crystal; space group; system; method; remark; result
tetragonal P42/nmc Hf₀.₅Zr₀.₅O₂ with Ga substituting 6.25% of the cation sites and charge-compensating vacancies on 1.56% of the O sites; -; clamped to the polar phase's (111) plane at +1% biaxial strain, in its own lowest orientation, one quasi-random Hf15Zr15Ga2O63 cell; DFT (PBEsol); "the same calculation in r2SCAN+rVV10 missed its lab check; the tetragonal cell is distorted, and is tetragonal only on average"; "mean static k value at fixed strain 35.9; zero-frequency out-of-plane permittivity, strain-clamped, with the fourfold axis roughly 55° from the film normal 33.5; minimum principal static dielectric constant (clamped, constant strain) 20.6; intermediate principal static κ at fixed strain 41.1; highest principal component of the static clamped-strain permittivity 46.0"
polar orthorhombic (Pca21) HfO₂ with Al on 6.25% of the cation sites and compensating vacancies on 1.56% of the O sites; -; stress-free, one quasi-random Hf30Al2O63 cell; r2SCAN meta-GGA; -; "mean static k value at fixed strain 23.3; static k value along the long a-axis at fixed strain 19.3; clamped static relative permittivity along b 24.3; εcc(0) at fixed strain, c being the polar axis 26.2"
the aqueous cleavage of the Sn-O bond of Sn(OH)3-OSn(OH)3 (a cluster model of SnO2) by F⁻; -; 4 further explicit waters, etchant at 1 mol/L, a path on which the metal first binds the new group; PBE0-D3(BJ)/SMD//B3LYP-D4; "this method missed its lab check; the change with temperature is unreliable; the metal has fewer neighbors than in many solids, so may react far more easily than its film; the metal may hold too few waters; ωB97M-V's barriers on metals are below measured ones; forms with a further bridge, which can be much lower, were left out"; log10 of the Eyring rate constant per bond (s⁻¹) at 80 °C and 1 M etchant 5.6
N dopant at the O site of amorphous Ga-Zn-O with cation ratio Ga:Zn = 1:1; -; at an O site originally bonded to Ga at 1.83 Å, Ga at 1.88 Å, Zn at 1.99 Å; r2SCAN meta-GGA; "a learned potential made the glass; not checked against measurements, and a related check on crystals missed; one site in one model"; "reaction energy for filling the oxygen vacancy with ½N₂ (charge state 0 → -1, Fermi level at the CBM, negative if favorable) -0.92 eV; reaction energy for filling the oxygen vacancy with ½N₂ (charge state +2 → -1, Fermi level at the CBM, negative if favorable) -1.77 eV"
hydroxylated monoclinic ZrO₂(-111) surface (4.5 bridging OH/nm²); -; "C atom (in C4H9S; bonded to 2 H, C and S) of reacted BuSH (split into C4H9S (on Zr) and H (on O)), coverage 0.75 per nm²"; PBEsol ΔSCF on r2SCAN+rVV10 geometries; "its lab check passed, but had no case like this; other products may be lower"; C 1s core-level binding energy (CLBE, from the surface's pre-adsorption vacuum level, aligned to one measured peak) 289.39 eV
gaseous Pb2Br4 in the saturated vapor over solid PbBr2; -; chain structure, space group Pnma, 4 formula units per primitive cell; rev-vdW-DF2; "this method missed its lab check on differences between like compounds; melting and decomposition are ignored; the crystal's vibrations may need more k-points; this functional's sublimation energies depend on the pseudopotentials"; mole fraction at the temperature giving a vapor pressure of 1 Torr 0.015
2D heterojunction of monolayer SnS₂ and polar α-In₂Se₃-structured monolayer Ga₂S₃; -; 1×1 on 1×1 cells, the polar layer strained to fit, the polar layer's dipole towards SnS2, which lies on its fourfold side; rev-vdW-DF2; not checked against measurements; "valence band offset (SnS₂ VBM minus polar-layer VBM) -1.165 eV; vacuum-aligned VBM of SnS₂ (vacuum taken below the polar layer) -8.216 eV; E_CBM(SnS₂) − E_CBM(polar layer) -1.399 eV; conduction band minimum of SnS₂ relative to the vacuum level below the polar layer -6.706 eV"
amorphous In-Ga-Zn-O (In:Ga:Zn = 1:3:2); -; O atom (neighbours Zn at 1.93 Å (which has 4 O), Zn at 1.98 Å (4 O), Zn at 1.99 Å (4 O), Zn at 2.00 Å (4 O)), defect-free, quenched sample 7; r2SCAN ΔSCF; "not checked against measurements; a learned potential made the glass"; ΔBE(O 1s) relative to the O mean in the defect-free film -0.43 eV
NbAs (niobium arsenide); I4₁md, tetragonal; freestanding 0.69 nm (100) film, 4 atomic layers, 300 K, current along [010]; RPBE on rescaled r2SCAN geometries; "not checked against measurements; a slightly lower magnetic state may exist"; "ballistic Landauer conductance per unit width at μ − EF = -0.2 eV 3.50 G₀/nm; ballistic Landauer conductance per unit width at μ − EF = -0.1 eV 4.24 G₀/nm; ballistic Landauer conductance per unit width at μ − EF = +0.1 eV 2.93 G₀/nm; ballistic Landauer conductance per unit width at μ − EF = +0.2 eV 3.13 G₀/nm"
gas-phase dissociative attachment (e + RuI(CO)₂ → CO + RuI(CO)⁻); -; -; B2GP-PLYP-D3(BJ)//ωB97X-D3(BJ); not checked against measurements; thermodynamic threshold energy at 0 K -0.47 eV
product complex of the gas-phase ligand exchange Cu(acac)2 + AlH3 → CuH(acac) + AlH2(acac); -; "doublet; acac: acetylacetonate"; ωB97M-V//ωB97X-D3(BJ); not checked against measurements; enthalpy relative to the separated reactants at 298 K -210.6 kJ/mol
periodic (100) heterostructure of rutile-structured TiO₂ and GeO₂; -; 5 and 1 cation planes in turn, stress-free, space group P2/m, the ideal rutile cell's axes; DFT (PBEsol); the same calculation in PBEsol on the r2SCAN+rVV10 structure missed its lab check; "aa component of the electronic dielectric tensor 6.62; optical dielectric constant along the b axis 6.69; cc component of the high-frequency dielectric tensor ε∞ 8.19"
lithium–cobalt neutral-atom pair in isolation; -; lowest electronic state found, spin-unrestricted; scalar-relativistic CCSD(T); unlike r2SCAN's; N↑ − N↓ at 1 Å separation 0.00
HI on fluorinated α-Al₂O₃(0001) with 15.3 bridging F/nm²; -; coverage 0.73 per nm², intact; HSE06-D3//r2SCAN+rVV10; not checked against measurements; electronic adsorption energy ΔE_ads, exothermic negative -0.24 eV
Nb(110) (clean surface); -; "surface Nb atom (bonded to 10 Nb; level with the surface's top heavy atom; one of 16 alike)"; PBEsol ΔSCF on r2SCAN+rVV10 geometries; its lab check passed, but had no case like this; "Nb 3d5/2 binding energy (referenced to the Fermi level, calibrated to one measured line) 202.57 eV; Nb 3d5/2 relative binding energy (substrate line set to zero) 0.30 eV"
a free-standing (110) film of 6 cation layers cut from tetragonal (P42/nmc) Hf0.5Zr0.5O2; -; indexed on a 3.6 × 3.6 × 5.2 Å cell, Hf and Zr in alternate planes, at +1.5% biaxial strain, bare, held to its symmetry; one-shot HSE06 on r2SCAN+rVV10 orbitals and geometries; "not checked against measurements; keeps its phase only while its symmetry is held; the k-mesh can miss a band edge"; χ (bulk CBM, two-surface average) 2.74 eV
one Na atom on free-standing pristine monolayer 1T-HfSe2; -; -; r2SCAN+rVV10; this method missed its lab check; "E_ads at the most favorable site, referenced to the isolated atom, positive for binding 2.27 eV; lowest-energy-site energy with respect to bulk sodium -1.14 eV"
gaseous Ru(C6H6)2; -; name: bis(benzene)ruthenium; PBE0-D3(BJ)//ωB97X-D3(BJ); "not checked against measurements; the ion is at best metastable; a dipole-bound anion wouldn't show in this basis"; adiabatic EA (anion rearranges during geometry optimization) 0.00 eV
reaction Mo(PhEt)2(g) + 16 H2O(g) → Mo(s) + 16 CO(g) + 26 H2(g); -; PhEt: ethylbenzene; ωB97M-V with measured sublimation enthalpies; this method missed its lab check; heat of reaction at 298 K (ΔH) 19.91 eV
amorphous WO3 with 4.1 OH per nm² (a model of tungsten's native oxide); -; (cyclopentadienyl)tris(dimethylamido)hafnium adsorbed, 1.46 nm² cell; rev-vdW-DF2//r2SCAN+rVV10; "not checked against measurements; one patch of a glass that a learned potential made"; molecular adsorption energy, E(surface + molecule) − E(surface) − E(molecule) -1.46 eV
HfO₂ on Al₂O₃ (both amorphous); -; "Al atom (bonded to 5 O at 1.79 to 2.19 Å; 1.7 Å from the defect's centre; 2.0 Å into the amorphous Al2O3 from the interface) at an O vacancy (charge +2; 0.3 Å into the amorphous Al2O3 from the interface) in a stack"; r2SCAN ΔSCF on HSE06 geometries; "atoms' shifts narrowly missed their lab check; one small model of the interface; includes a wider rearrangement of the stack; atoms move off their sites; the defect has rebonded away from its first site; the frozen core made Al's shifts 12% off in test molecules"; EB(Al 2p, with defect) − EB(Al 2p, same atom without defect) 0.48 eV
A-type lanthanum oxide; -; La-site P (PLa); r2SCAN with HSE06 band edges; a further charge may be stable; "upper limit of the stable charge-state range 2 e; lowest value of q among the stable charge states 0.00 e"
the reaction C2H5* → C2H4* + H* on Si-terminated TiSi(210) (axes b < c < a); -; -; harmonic transition-state theory on rev-vdW-DF2; this method missed its lab check on barriers; "base-10 logarithm of the forward reaction rate constant in s⁻¹ at 200 °C 7.7; base-10 logarithm of the forward reaction rate constant in s⁻¹ at 300 °C 8.7; base-10 logarithm of the forward reaction rate constant in s⁻¹ at 400 °C 9.4; 300 °C reverse rate constant per site at unit coverages, log10(k/s⁻¹) 10.4"
CHC adsorbed on the Si-terminated C54 TiSi₂(111) surface; -; -; rev-vdW-DF2; this method missed its lab check; reaction energy of formation from gaseous CH₄ and gaseous H₂ 2.88 eV
tetragonal polymorph of Hf₀.₅Zr₀.₅O₂ (P42/nmc) with silicon replacing 6.25% of the host cations; -; clamped to the polar phase's (111) plane at -2% biaxial strain, in its own lowest orientation, one quasi-random Hf15Zr15Si2O64 cell; r2SCAN+rVV10; the tetragonal cell is distorted, and is tetragonal only on average; "average AIM (Bader) charge of Si 3.31 e; average AIM (Bader) charge of Hf 2.73 e; average AIM (Bader) charge of Zr 2.69 e; average AIM (Bader) charge of O -1.38 e"
γ-indium monoselenide; -; Se-site Cl (ClSe), on the 3a site with 3 In neighbours at a mean 2.65 Å; r2SCAN+rVV10; -; chlorine Bader net charge at a total defect charge of +1 -0.65 e
monoclinic hafnium oxide; P2₁/c, monoclinic; Hf-site Pd (PdHf); G₀W₀@r2SCAN + r2SCAN relaxation energies; "less sure for a partly filled d or f shell; an unsure finite-size correction; the host's gap may be too narrow; not converged with the cell's size; not checked against measurements"; (3−/4−) defect level above the top of the valence band 5.14 eV
gaseous WF5(OH); -; name: pentafluoro(hydroxo)tungsten; B2GP-PLYP-D3(BJ)//ωB97X-D3(BJ); not checked against measurements; "first vertical ionization energy 13.83 eV; adiabatic ionization energy 11.94 eV; electron affinity (vertical) 1.98 eV; adiabatic electron affinity Eea 2.64 eV; vertical detachment energy (VDE) of the anion 3.27 eV"
wurtzite AlN with Li on 8.33% of the cation sites and Si on 16.7% of the cation sites; -; stress-free, one quasi-random Al36Si8Li4N48 cell, single domain; DFT (PBEsol); not checked against measurements; "piezoelectric tensor element e33 1.46 C/m2; piezoelectric tensor element e31 -0.55 C/m2; piezoelectric tensor element e15 -0.32 C/m2; e31,f -0.97 C/m2"
single tantalum solute atom on a substitutional site 1.8 Å below the (100) surface of iridium; -; -; rev-vdW-DF2; the real surface reconstructs, unlike this one; "vertical position of Ta above the clean surface's outermost atoms -1.75 Å; Ta off-centering distance 0.08 Å; r(Ta–nearest Ir) 2.63 Å; Bader net atomic charge Q(Ta) 1.59 e; largest host-lattice atomic displacement u_max 0.04 Å"
CHCHC adsorbed on Al-terminated θ-CuAl2(001); -; -; rev-vdW-DF2; this method missed its lab check; reaction energy of formation from gaseous CH₄ and gaseous H₂ 3.70 eV
amorphous In-Ga mixed oxide with a molar In-to-Ga ratio of 2:1; -; "In atom (bonded to 6 O; 3.90 Å from the defect) at interstitial H (charge -1; as a hydroxyl; nearest metals Ga at 2.4 Å, In at 2.4 Å, Ga at 2.4 Å, In at 2.7 Å and Ga at 2.7 Å)"; HSE06 on r2SCAN geometries; "such values missed their lab check, which had only other elements; a learned potential made the glass; the structure isn't a minimum in HSE06; metals trap two of the electrons, and in HSE06 such forms are almost never as stable as charge +1"; C_Q(¹¹⁵In) -307 MHz